Calculations on Cs2Sr2PBi [P4mm, tetragonal] with PBEsol yield a lowest optical-branch frequency at the BZ center (negative for an imaginary mode) of 24.22 cm-1. Calculations on BaCa [Cmmm] with r2SCAN+D3(BJ) yield an electronic density of states near the Fermi level (within about 0.2 eV) of 1.255 states/eV per atom, a Fermi velocity averaged over the Fermi surface of 2.874 10⁵ m/s and a ħω_p (directional average) of 2.607 eV. With PET-OMAD-S (machine-learned potential), we obtain for HfTaSi [Fmmm, orthorhombic] a cell volume per atom of 16.9 Å³/atom. With r2SCAN, we obtain for LiAgRh4 [Pmmm, orthorhombic] a distance from Li to its farthest first-shell neighbor of 2.722 Å.